Calculated properties

[HSE06+BSE] CaMgY4O8 (Amm2, No. 38): index of refraction at 589 nm (excitons included) = 2.066